Calculated properties

Within r2SCAN meta-GGA, Hg5Se4Te (R3m, rhombohedral) (-2.4% strain applied along the [0001] axis) is found to have an energy relative to the unstrained cell of 2.962 meV/atom and a uniaxial stress, positive in tension of -1.265 GPa.
Within MACE-MPA-0 (machine-learned potential), TiAu2 (I4/mmm) (+2.4% uniaxial strain along [100], other dimensions held) is found to have an energy relative to the unstrained cell of 6.149 meV/atom and a uniaxial stress, positive in tension of 4.354 GPa.
CGe2Si5 (I-42m, tetragonal) (shear strain of +1.5% between the [110] and [001] directions) was studied in DFT-LDA, where its energy relative to the unstrained cell equals 1.146 meV/atom and its shear stress equals 1.431 GPa.
Within PET-MAD-S 1.6 (machine-learned potential), L12 Au3Cu ((110) biaxial strain, ε = +2%) is found to have an energy relative to the unstrained cell of 5.629 meV/atom and a mean in-plane stress, positive in tension of 2.943 GPa.